CCSD(T)-corrected RPA+rSE//r2SCAN+rVV10 run on SiCl₄ adsorbed on amorphous SiO₂ with 2.1 OSiMe3 and 2.1 OH per nm², undissociated, 0.69 molecules/nm² (remark: not checked against measurements; one small patch, and a learned potential made the glass) finished: adsorption energy (negative if bound) = -0.44 eV
ωB97M-V//r2SCAN+rVV10 run on Ta(NMe2)5 adsorbed on bare monoclinic HfO2(-111), undissociated, 0.76 molecules/nm² (remark: not checked against measurements; partly dissociated, with a bond stretched by over 18%) finished: adsorption energy (negative if bound) = -2.93 eV
r2SCAN+rVV10 run on SO2 adsorbed on Si(100)-(2×1), with one Cl on each dimer atom, coverage 0.85 per nm², intact (remark: not checked against measurements; at best metastable, as a reacted form is lower in r2SCAN+rVV10) finished: adsorption energy (negative if bound) = -0.20 eV
rev-vdW-DF2//r2SCAN+rVV10 run on Al(tBu)3 adsorbed on hydroxylated α-Al2O3(0001), with 15.3 bridging OH per nm², undissociated, 0.73 molecules/nm² (remark: not checked against measurements; a bond of the surface opens) finished: adsorption energy (negative if bound) = -0.73 eV